Computed values

Formula, Case, Theory, Remark, Net spin on all the As atoms [electrons], Net spin on all the Ga atoms [electrons], Net spin on all the H atoms [electrons], Net spin on all the Sn atoms [electrons]
zinc-blende gallium arsenide, "tin-hydrogen pair (Sn_Ga–H_i), spin-1/2 defect with charge +1 in a roughly C_3v configuration", DD-PBE0 on HSE06 geometries, this charge is never the stable one, 0.44, 0.15, 0.12, 0.29